Calculated properties

Zr2(CN2)N2 in P-3m1 was studied in r2SCAN, of the electrons alone, at long wavelengths, where its birefringence equals 0.259 and its refractive index equals 2.520.
As measured, NaAlSiO4 (carnegieite) has a size of the birefringence of 0.005 (at 589 nm). As measured, NaAlSiO4 (nephelite, P63) has a refractive index of 1.54 (at 589 nm, single value for birefringent crystal). orthorhombic carnegieite NaAlSiO4 was studied in r2SCAN, of the electrons alone, at long wavelengths, where its birefringence equals 0.003 and its refractive index equals 1.528.
Within r2SCAN, of the electrons alone, at long wavelengths, Pb2SnBrF5 in P4mm is found to have a birefringence of 0.089 and a refractive index of 2.051.
Within r2SCAN, of the electrons alone, at long wavelengths, the Li-Zr-Pt-Tl compound LiZrPtTl in F-43m is found to have a birefringence of 0.000 and a refractive index of 4.250.